GaBr2I (space group C2/m) was studied in rev-vdW-DF2, where its V/N equals 33.7 A^3/atom.